Within MACE-MPA-0 (machine-learned potential), TiCrSi4C6 in Pmm2 is found to have a VRH shear modulus G of 105.3 GPa, a Hill-averaged Young's modulus of 266.0 GPa, a polycrystalline Poisson's ratio ν (Hill average) of 0.263, a longitudinal sound velocity vl (polycrystalline) of 9.549 km/s, a shear sound speed (polycrystalline) of 5.414 km/s and a Debye temperature (elastic) of 807.0 K.
Within PBEsol, Al2As5Ga4Sb in P3m1 is found to have a VRH shear modulus G of 36.30 GPa, a Hill-averaged Young's modulus of 91.67 GPa, an elastic stiffness constant C11 of 116.7 GPa, an elastic stiffness constant C12 of 44.69 GPa, an elastic stiffness constant C13 of 29.74 GPa and an elastic stiffness constant C33 of 137.8 GPa.